Crystal; Space group; System; Theory; Remark; Result
Y₂Pt₆Al; -; (001) slab, around 12 Å in thickness, indices relative to the ordered structure's axes, outermost Pt exchanged for Pd; hybrid DFT (HSE06); -; DOS within ~0.2 eV of EF 0.284 states/eV per atom
KAg₂PSe₄(100) slab; I4̄2m; 6.8 Å slab; DFT (PBEsol); -; theoretical min. direct gap 1.166 eV
CsYSnCl₆; P312; -; SevenNet-0 (machine-learned potential); -; volume 40 Å^3/atom
Ir₅Co₄; I4/mmm; Cᵢ[0], relative to the pure elements, supercell of 27 atoms; MACE-MPA-0 (machine-learned potential); not the ground state; formation enthalpy 1.0 eV